Calculated properties

According to DD-PBE0 on HSE06 geometries, a pair made of zinc substituting for gallium and zinc substituting for gallium in gallium nitride (charge 0, spin 1, about Cs symmetry, nucleus: Ga with 4 N at 1.92 to 1.95 Å, 3.7 Å from the atom with the most spin, mean of 2 alike) (remark: probably depends on the cell's size; the isotropic part lacks core polarization) has a ⁶⁹Ga isotropic hyperfine coupling of -22.9 MHz and a b(⁶⁹Ga) (axial hf term, A∥ = a + 2b) of 0.58 MHz.